| Formula | Symmetry | Case | Method | Remark | Result |
|---|---|---|---|---|---|
| KPZn (11-23) surface | P6_3/mmc, No. 194 | - | DFT-r2SCAN | - | E_surf 0.6 J m⁻² |
| O3SiSr | Pm-3m, No. 221 | chromium-on-silicon substitution | r2SCAN, against HSE06's band edges | - | position of the defect's donor level below E_CBM 3.89 eV; acceptor ionization energy 1.48 eV; deepest defect level measured from the nearest band edge 1.48 eV |
| NbO8V3 | Cm, No. 8 | - | r2SCAN+U | - | bulk elastic modulus 166 GPa |
| cubic BaO3Sn | - | - | the study of doping limits (r2SCAN, against HSE06's band edges) | - | p-type Fermi level limit above E_v 0.80 eV; n-type pinning energy below the CBM -1.70 eV |
| BCuPt2 | Cmcm, No. 63 | - | DFT-r2SCAN | - | formation enthalpy -0.3 eV/atom |
| ZrVFe | Amm2 | - | DFT-r2SCAN | - | minimum anti-site pair energy -0.14 eV |
| Hf15O32W (0 1 0) surface | P1, No. 1 | - | DFT-r2SCAN | may be polar | E_surf 1.8 J m⁻² |
| Sr4CaMg4Co3(PO4)8 | P1 | - | r2SCAN+U | - | volume per atom 12 Å3/atom |
| InSSe | P2_1/c, No. 14 | - | rev-vdW-DF2 | - | formation enthalpy -0.4 eV/atom |
| NaO6Si2Tb (0 0 1) surface | P-1, No. 2 | - | DFT-r2SCAN | - | E_surf 1.3 J m⁻² |
| GdMgCu4 | F-43m | - | DFT-r2SCAN | - | bulk elastic modulus 100 GPa |
| Cd2MgO3 (1 1 0) surface | Cmc2_1, No. 36 | - | DFT-r2SCAN | - | E_surf 1.1 J m⁻² |